First-principles data

[DFT (r2SCAN)] Ga8Rh3La3 [Immm, orthorhombic]: unscreened plasma energy of free electrons = 2.77 eV, least unscreened plasma energy over polarisations = 2.10 eV, lowest plasmon = 13.37 eV, sunlight absorbed by an opaque piece = 43 %, daylight through a 10 nm film = 20 %, width of hyperbolic range = 0.00 eV
[DFT (r2SCAN)] GaZn3Mg [P21/m, monoclinic]: unscreened plasma energy of free electrons = 6.01 eV, least unscreened plasma energy over polarisations = 5.04 eV, lowest plasmon = 12.31 eV, plasmonic quality −ε1/ε2 at 633 nm = 0.49, sunlight absorbed by an opaque piece = 24 %, daylight through a 10 nm film = 9 %
[DFT (r2SCAN)] Nb2ScGe2 [P4/mbm, tetragonal]: unscreened plasma energy of free electrons = 3.18 eV, least unscreened plasma energy over polarisations = 1.65 eV, lowest plasmon = 18.55 eV, sunlight absorbed by an opaque piece = 46 %, daylight through a 10 nm film = 21 %, width of hyperbolic range = 0.27 eV
[DFT (r2SCAN)] Ni4MnEr [F-43m, cubic]: unscreened plasma energy of free electrons = 3.64 eV, lowest plasmon = 9.84 eV, plasmonic quality −ε1/ε2 at 633 nm = 0.55, sunlight absorbed by an opaque piece = 35 %, daylight through a 10 nm film = 24 %, mean interband ε2 from 800 to 2500 nm = 52
[r²SCAN+rVV10] ordered Y3PTe1.5Se0.5 [C2/m, monoclinic]: unscreened plasma energy of free electrons = 2.76 eV, least unscreened plasma energy over polarisations = 1.98 eV, lowest plasmon = 16.34 eV, sunlight absorbed by an opaque piece = 57 %, daylight through a 10 nm film = 58 %, width of hyperbolic range = 0.65 eV
[DFT (r2SCAN)] Na3Zn4F12 [Im-3]: unscreened plasma energy of free electrons = 1.73 eV, lowest plasmon = 1.24 eV, width of clear window above plasmon = 7.06 eV, sunlight absorbed by an opaque piece = 81 %, daylight through a 10 nm film = 95 %, mean interband ε2 from 800 to 2500 nm = 0.47
[DFT (r2SCAN)] AuAgLaSi2 [I-4m2, tetragonal]: unscreened plasma energy of free electrons = 4.55 eV, lowest plasmon = 13.33 eV, sunlight absorbed by an opaque piece = 47 %, daylight through a 10 nm film = 26 %, width of hyperbolic range = 0.00 eV, mean interband ε2 from 800 to 2500 nm = 23
[DFT (r2SCAN)] In5Zn2Hf4 [P2/m, monoclinic]: unscreened plasma energy of free electrons = 2.49 eV, least unscreened plasma energy over polarisations = 1.81 eV, lowest plasmon = 14.02 eV, sunlight absorbed by an opaque piece = 45 %, daylight through a 10 nm film = 19 %, width of hyperbolic range = 0.00 eV
[DFT (r2SCAN)] Ga4ZrSc2 [I4/mmm, tetragonal]: unscreened plasma energy of free electrons = 4.49 eV, least unscreened plasma energy over polarisations = 4.27 eV, lowest plasmon = 14.55 eV, sunlight absorbed by an opaque piece = 49 %, daylight through a 10 nm film = 29 %, width of hyperbolic range = 0.00 eV
[DFT (r2SCAN)] ZnRuY3 [Fmmm, orthorhombic]: unscreened plasma energy of free electrons = 3.04 eV, least unscreened plasma energy over polarisations = 2.68 eV, lowest plasmon = 12.61 eV, plasmonic quality −ε1/ε2 at 633 nm = 0.04, sunlight absorbed by an opaque piece = 43 %, daylight through a 10 nm film = 26 %
[r²SCAN+rVV10] La2IrTe [R3m]: unscreened plasma energy of free electrons = 2.70 eV, lowest plasmon = 12.71 eV, sunlight absorbed by an opaque piece = 61 %, daylight through a 10 nm film = 35 %, width of hyperbolic range = 0.00 eV, mean interband ε2 from 800 to 2500 nm = 9.3
[DFT (r2SCAN)] Ru3Sc3Ge2B [P-62m, hexagonal]: unscreened plasma energy of free electrons = 3.22 eV, least unscreened plasma energy over polarisations = 2.20 eV, sunlight absorbed by an opaque piece = 47 %, daylight through a 10 nm film = 25 %, mean interband ε2 from 800 to 2500 nm = 17
[DFT (r2SCAN)] SrIr4Sn6 [I-42m]: unscreened plasma energy of free electrons = 2.92 eV, least unscreened plasma energy over polarisations = 1.62 eV, lowest plasmon = 14.76 eV, sunlight absorbed by an opaque piece = 56 %, daylight through a 10 nm film = 22 %, width of hyperbolic range = 0.25 eV
[DFT (r2SCAN)] MgHfPd4Zn2 [P4/mmm]: unscreened plasma energy of free electrons = 5.64 eV, least unscreened plasma energy over polarisations = 3.87 eV, lowest plasmon = 12.20 eV, plasmonic quality −ε1/ε2 at 633 nm = 0.17, sunlight absorbed by an opaque piece = 39 %, daylight through a 10 nm film = 36 %
[DFT (r2SCAN)] Ni12Li2P7 [P-6, hexagonal]: unscreened plasma energy of free electrons = 2.76 eV, least unscreened plasma energy over polarisations = 2.31 eV, lowest plasmon = 20.23 eV, plasmonic quality −ε1/ε2 at 633 nm = 0.12, sunlight absorbed by an opaque piece = 42 %, daylight through a 10 nm film = 28 %
[DFT (r2SCAN)] Ti6SiSb2 [P-62m]: unscreened plasma energy of free electrons = 1.54 eV, least unscreened plasma energy over polarisations = 1.48 eV, lowest plasmon = 17.91 eV, plasmonic quality −ε1/ε2 at 633 nm = 0.30, sunlight absorbed by an opaque piece = 44 %, daylight through a 10 nm film = 33 %
[DFT (r2SCAN)] C1b PtMnSb: unscreened plasma energy of free electrons = 5.29 eV, lowest plasmon = 1.62 eV, width of clear window above plasmon = 0.00 eV, sunlight absorbed by an opaque piece = 50 %, daylight through a 10 nm film = 46 %, mean interband ε2 from 800 to 2500 nm = 12
[DFT (r2SCAN)] Zr10Ga3Bi3 [P-62m]: unscreened plasma energy of free electrons = 2.45 eV, least unscreened plasma energy over polarisations = 2.11 eV, lowest plasmon = 16.61 eV, sunlight absorbed by an opaque piece = 47 %, daylight through a 10 nm film = 22 %, width of hyperbolic range = 0.00 eV
[DFT (r2SCAN)] Y2Ni3PtP4 [P-4m2]: unscreened plasma energy of free electrons = 3.93 eV, least unscreened plasma energy over polarisations = 3.20 eV, lowest plasmon = 18.75 eV, sunlight absorbed by an opaque piece = 46 %, daylight through a 10 nm film = 26 %, width of hyperbolic range = 0.00 eV
[r²SCAN+U] Mn4K3F12 [Im-3m, cubic]: unscreened plasma energy of free electrons = 1.82 eV, lowest plasmon = 1.38 eV, width of clear window above plasmon = 6.87 eV, sunlight absorbed by an opaque piece = 76 %, daylight through a 10 nm film = 100 %, mean interband ε2 from 800 to 2500 nm = 0.56
[DFT (r2SCAN)] Pt3La2Ca2 [R-3m, rhombohedral]: unscreened plasma energy of free electrons = 3.59 eV, least unscreened plasma energy over polarisations = 3.09 eV, lowest plasmon = 10.98 eV, plasmonic quality −ε1/ε2 at 633 nm = 0.13, sunlight absorbed by an opaque piece = 47 %, daylight through a 10 nm film = 42 %
[DFT (r2SCAN)] Sr2ZnGa [P4/mmm]: unscreened plasma energy of free electrons = 4.65 eV, least unscreened plasma energy over polarisations = 4.00 eV, lowest plasmon = 10.34 eV, plasmonic quality −ε1/ε2 at 633 nm = 0.53, sunlight absorbed by an opaque piece = 32 %, daylight through a 10 nm film = 34 %
[DFT (r2SCAN)] Zr6Sb2As [Amm2, orthorhombic]: unscreened plasma energy of free electrons = 2.22 eV, least unscreened plasma energy over polarisations = 2.14 eV, lowest plasmon = 17.39 eV, plasmonic quality −ε1/ε2 at 633 nm = 0.23, sunlight absorbed by an opaque piece = 44 %, daylight through a 10 nm film = 27 %
[DFT (r2SCAN)] Y2Ge5 [Pmmn, orthorhombic]: unscreened plasma energy of free electrons = 4.95 eV, least unscreened plasma energy over polarisations = 1.65 eV, lowest plasmon = 16.31 eV, plasmonic quality −ε1/ε2 at 633 nm = 0.40, sunlight absorbed by an opaque piece = 37 %, daylight through a 10 nm film = 29 %